First-principles data

compound; space group; case; method; calculated smallest direct gap [eV]
MgHgSe2; R3m; (11-20) surface, 8.6 Å film; HSE06@PBE; 2.173